Compound  Symmetry  System  Theory  Remark  Result
aqueous conversion of [NbO(O2)(OH)(H2O)3] (distorted pentagonal bipyramidal, singlet, ligand bound by 2 O) to [Nb(O2)(OH)3(H2O)2] (pentagonal bipyramidal, singlet, ligand bound by 2 O)  -  balanced by liquid water; ligand, in any protonation state: peroxide  ωB97M-V/SMD//B3LYP-D4 with no outer waters  not checked against measurements  Gibbs energy change under standard-state conditions at 25 °C -9.9 kJ mol⁻¹
6-cation-layer unsupported (001) slab of anatase TiO2 (space group I41/amd)  -  2×2 surface unit cell, area 57 Å², H2O adsorbed on both sides, 1 on each  r2SCAN+rVV10  not checked against measurements  surface excess stress parallel to the cell edge of length 7.55 Å (positive values indicate tension) 0.06 N/m; τ⊥ (surface stress normal to the 7.55 Å cell edge, tension positive) 2.16 N/m; magnitude of the surface shear stress along the 7.55 Å cell edge 0.00 N/m
bare NiAl(110)  -  Al atom (bonded to 3 Cl, and to Ni of the surface) of intact adsorbed AlCl3, coverage 1.08 per nm²  r2SCAN on r2SCAN+rVV10 geometries  -  Al Bader charge (ground state) 2.23 e; Bader charge on Al in the core-hole state, including the charge of the hole 1.64 e; adsorbate's uptake of Bader electrons in response to core ionisation (overstates the charge transfer) 1.27
bare (111) face of copper  -  reaction Ru(EtCp)2 → Ru(EtCp)* + EtCp* (Ru(EtCp)2 = bis(ethylcyclopentadienyl)ruthenium) at a full inhibitor layer of benzenethiol (bound by PhSH → C6H5S* + ½ H2; 5.4 per nm²), cell footprint 1.48 nm², gas pressure set to 10 Pa  transition-state theory on rev-vdW-DF2//r2SCAN+rVV10  not checked against measurements; a surface atom is drawn up, over an unknown barrier; from a constrained structure, not a true saddle; with estimated vibrations  Arrhenius activation energy of the reaction from the adsorbed state at 250 °C 3.68 eV; log10 of the surface reaction rate constant relative to the adsorbed state, k in s⁻¹, T = 250 °C -21.6; log10 of the probability of reaction per gas-surface collision at 250 °C -35.4
adsorbate-free Ta (110) facet  -  Cl atom (bonded to 3 Ta of the surface; Cl-surface Ta 2.52 to 2.72 Å) of reacted AlCl3 (split into Al (on Ta) and 3 × Cl (on Ta)), 0.81 nm⁻² coverage  r2SCAN+rVV10  other products may be lower  z − z(top heavy atom of the adsorbate-free surface) 1.8 Å
Hg at the Σ7 (321)[-111] symmetric tilt grain boundary in fcc Al  -  one solute atom per 1.19 nm²  DFT (PBEsol)  only its sign in r2SCAN was checked against measurements  Rice-Wang ΔW_sep per solute, most favorable free-surface site on either side of the fracture (< 0 embrittling) -0.49 eV
gas-phase dissociation HfPh(OMe)3⁺ (rearranged) → Hf(OMe)3 + Ph⁺  -  -  ωB97M-V//ωB97X-D3(BJ)  not checked against measurements  0 K dissociation energy 4.12 eV
single-atom Re on a suspended graphene monolayer with a 21.8° misorientation tilt grain boundary built from pentagons and heptagons  -  where the adatom comes to rest  r2SCAN+rVV10  -  q_Bader(Re) 0.55 e; μ_Re (Hirshfeld) 5.12 Bohr magnetons; total spin magnetic moment 5 Bohr magnetons; shortest rhenium–carbon distance 2.37 Å
AlN(10-10) with NH2 and H coadsorbed one per site on all first-layer Al and N atoms respectively  -  band of the Al-N stretch of NH2 bonded to Al (mixed with the rock of NH2 bonded to Al; motion of the slab's own bonds; the higher in wavenumber of 2 such; one mode per cell) at the reacting site before the step N-H* + MoO2Cl2 → N-MoO2Cl* + HCl, simulation cell of 0.9 nm²  rev-vdW-DF2  -  harmonic normal-mode frequency 745 cm-1
polar orthorhombic (Pca21) ZrO2  -  (011) film at -3% biaxial strain  DFT (r2SCAN)  not checked against measurements  direction-averaged clamped-strain static permittivity 24.9; clamped out-of-plane dielectric constant of the film (static) 26.7; ⟨ε∞⟩ 5.06; long-axis (a) static dielectric constant, strain-clamped 20.1; κ along b (static, fixed strain) 26.5; clamped static relative permittivity along the polar axis c 28.0
adsorbate-free Ru (0001) facet  -  C atom (bonded to H, 2 C and Zr; one of 5 alike) of intact adsorbed ZrCp(NMe2)3, 0.99 nm⁻² coverage  r2SCAN+rVV10  -  carbon–hydrogen bond length 1.08 Å; d_min(C–C) 1.40 Å; maximum C–C bond length 1.42 Å; carbon–zirconium bond length 2.64 Å; z − z(top heavy atom of the adsorbate-free surface) 5.1 Å
clean NiSi(010) (Pnma setting, b the shortest axis)  -  F atom (in F5W; bonded to W; F-W 1.89 Å) of reacted WF6 (split into F5W (on Si) and F (on Si)), 0.89 nm⁻² coverage  RPBE ΔSCF on r2SCAN+rVV10 geometries  not checked against measurements; the thin slab distorts; the surface is metastable, as it has a lower form; other products may be lower  BE(F 1s) + Φ(adsorbate-free surface) − BE(F 1s, F bonded to W in WF6 gas) -3.51 eV
zinc-blende GeSi  -  carbon substituting for silicon, ordered structure, neutral charge state, defect concentration 1×10²⁰ cm⁻³  HSE06 (partly with r2SCAN force constants) + T-matrix and Boltzmann transport  the same calculation in r2SCAN missed its lab check; the real, disordered material conducts heat much less well  phonon heat conductivity at a temperature of 200 K 138 W/m-K; phonon heat conductivity at a temperature of 400 K 71.5 W/m-K; phonon heat conductivity at a temperature of 600 K 49.5 W/m-K
interstitial C at the coincidence interface of C54 TiSi2(001) with Ta-terminated WC-type TaN(0001)  -  one solute atom per 1.38 nm², matched at 7:19 surface cells, rotated by 4.2°, TaN strained by -1.2% and -1.8%, with a the shortest axis and c the longest  DFT (r2SCAN)  not checked against measurements; an idealized interface, with no sites tried inside the TaN; the host has moments that may be an artifact; the conductor would break within itself first  ΔEFS of an interstitial solute, bulk TiSi2 site to TiSi2 fracture surface (negative if bound) -2.43 eV
gaseous AlH2Cl  -  10 Pa diluted in 100 Pa N2  unimolecular rate theory on ωB97M(2)//PBE0-D3(BJ)  the same calculation in ωB97M-V missed its lab check on main-group rates  log10 of the total unimolecular decomposition rate constant in s⁻¹ at 100 °C, one-step channels -31.1; log10 of the total unimolecular decomposition rate constant in s⁻¹ at 200 °C, one-step channels -22.1; log10 of the total unimolecular decomposition rate constant in s⁻¹ at 300 °C, one-step channels -16.3; log10 of the total unimolecular decomposition rate constant in s⁻¹ at 400 °C, one-step channels -12.3
gaseous Ru(C6H6)(chd)  -  name: (benzene)(1,3-cyclohexadiene)ruthenium  ωB97M-V//ωB97X-D3(BJ)  not checked against measurements  IP_vert 6.77 eV; adiabatic ionization energy 6.16 eV
TaAs  I41md  free-standing 1.24 nm diameter [100] nanowire, 24 atoms per repeat, as Ta12As12, 300 K, current along the wire  PBEsol on rescaled r2SCAN geometries  not checked against measurements; partly reconstructed from the ideal cut; its moments gain little, and may vanish with more k-points  ballistic conductance 2.71 G₀; area-specific ballistic conductance G_bal/A 0.175 ×10¹⁵ S/m²; ratio of ballistic conductance per cross-sectional area to that of the bulk 4.33; bulk-normalized conductivity (CRTA, same τ as bulk) 0.815; percentage of ballistic conductance carried by majority-spin electrons 55 %
bare RuAl(110)  -  C atom (in C2H5; bonded to 2 H and C, and to 2 Ru of the surface) of reacted ZnEt2 (split into C2H5Zn (on Ru) and C2H5 (on Ru)), coverage 1.00 per nm²  r2SCAN ΔSCF on r2SCAN+rVV10 geometries  its lab check passed, but had no case like this; other products may be lower  BE(C 1s) relative to the Fermi edge with single-line experimental calibration 284.68 eV
Co(CO)3···H2O precursor complex on the gas-phase oxidative-addition pathway to CoH(OH)(CO)3  -  doublet state  ωB97X-D3(BJ)  -  interatomic distance R(O-H) for the bond cleaved during the reaction 0.96 Å; Mayer bond index of the O-H bond that the reaction cleaves 0.97; distance between the Co and O atoms that become bonded in the reaction 2.13 Å; Co-O MBO (bond formed on reaction) 0.24; distance between the Co and H atoms that become bonded in the reaction 2.66 Å; Co-H MBO (bond formed on reaction) 0.00
gaseous MoF3Cl  -  name: chlorotrifluoromolybdenum  CCSD(T)//ωB97X-D3(BJ)  not checked against measurements; a large triples correction  IP_vert 9.62 eV
a-SiO2 with a surface OH coverage of 4.1 per nm²  -  dicarbonyl(methylcyclopentadienyl)(nitrosyl)molybdenum adsorbed, supercell area of 1.45 nm²  ωB97M-V//r2SCAN+rVV10  not checked against measurements; one patch of a glass that a learned potential made; the slab has a lower form  E_ads of the molecule (negative = bound) -1.34 eV
gas-phase reaction AlF3(C2H4) → AlF3 + C2H4  -  -  PBE0-D3(BJ)  this method missed its lab check  bond-breaking enthalpy at 298 K 71.0 kJ mol⁻¹; reaction entropy change at 298 K, 1 bar 126 J/(mol K)
TaPt3  P2_1/m  r2SCAN-relaxed structure, a < b < c  HSE06 + Boltzmann transport with a constant relaxation time  the same calculation in r2SCAN missed its lab check on Hall coefficients for a constant mean free path; a component's sign depends on the scattering that is assumed; so anisotropic that a polycrystal's value can lie far from the mean  direction-averaged ordinary low-field Hall coefficient RH at 295 K (negative for electrons) 0.318 ×10⁻¹⁰ m³/C
ZnInGaO4  R3m  Ti on Zn's site, with the pure elements as reservoirs  hybrid DFT (HSE06)  a hybrid suits this metal reservoir poorly; not checked against measurements  formation energy with the Fermi level at midgap -6.27 eV; most stable charge state with the Fermi level at midgap 2 e; E_form at the VBM (q = +2) -9.31 eV
the gas-phase reaction OsCp2 + NH3 → OsCp(NH2) + CpH  -  -  transition-state theory on CCSD(T)//PBE0-D3(BJ)  not checked against measurements; the saddle lies below the separated products; the barrier from the reactants' complex may be much higher  log10 of the rate per molecule in s⁻¹ at a co-reactant partial pressure of 100 Pa and 200 °C -21.9; log10 of the rate per molecule in s⁻¹ at a co-reactant partial pressure of 100 Pa and 300 °C -16.8; log10 of the rate per molecule in s⁻¹ at a co-reactant partial pressure of 100 Pa and 400 °C -13.8
(Sr + Ta)-doped rutile TiO2 (8-f.u. cell, Ti sites substituted with 1 Sr and 2 Ta)  -  lowest-energy configuration found, relaxed to zero stress, space group Cm  r2SCAN+rVV10  not checked against measurements  O weight at the valence band maximum (VBM) 0.98; normalised weight w_Ti at the conduction band edge 0.88; normalised weight w_Ta at the conduction band edge 0.07; normalised weight w_O at the conduction band edge 0.05
CrB4  Immm  r2SCAN-relaxed structure, a < b < c  DFT (r2SCAN)  the lattice has imaginary phonons at 295 K in one or more functionals  ballistic conductance per unit area across the (111) plane 0.170 ×10¹⁵ S/m²
Mo2N(001) slab (β phase, Mo/N termination) with CH2C(C)CH2 adsorbed  -  -  rev-vdW-DF2  -  nearest surface Mo distance from adsorbate C 2.15 Å; maximum C-C bond length within the adsorbate 1.46 Å; C-H bond length of the adsorbed species 1.09 Å
Sr-doped m-HfO2 (P21/c), 3.12 cat% Sr, with 1.56% compensating O vacancies  -  εxx = εyy = 0% referred to the polar phase's (111) plane, this phase's own lowest-energy orientation, one SQS realization, Hf31SrO63  r2SCAN+rVV10  the monoclinic phase is strongly distorted  Born effective charge Z* of Sr (average) 2.68 e; Born effective charge Z* of Hf (average) 5.16 e; Born effective charge Z* of O (average) -2.58 e
amorphous-phase ZrSi2  -  generated by melt quenching  DFT (PBEsol)  a learned potential made the glass  DOS at EF 0.44 states/(eV atom); energy above the Cmcm crystal 0.302 eV/atom
ScAl7N8  Cm  interstitial Cr, an ordered alloy  hybrid DFT (HSE06)  a lower state may be missing; this method missed its lab check on levels  zero-phonon line for electron capture in charge state +3 3.05 eV; Franck–Condon relaxation energy on electron trapping by the +3 charge state 0.84 eV; average phonon energy ⟨ħω⟩ for electron trapping at a defect of charge +3 67 meV; classical NMP barrier (e⁻ capture, initial charge state +3) 1.45 eV; emission maximum assuming radiative electron capture by a center of charge +3 2.21 eV; emission linewidth at 300 K for electron capture by the +3 charge state 0.60 eV
monoclinic HfO2  P2_1/c  selenium substituting for oxygen, O site, CN = 3 (Hf), d_avg = 2.08 Å, M = 1 μB (q = +3), 0 μB (q = +2)  DD-r2SCAN  it has rearranged away from the named sites; one charge is never the lowest (negative U)  configuration coordinate displacement ΔQ for the +3/+2 transition 3.97 amu^½ Å; maximum atomic displacement between charge states +3 and +2 0.26 Å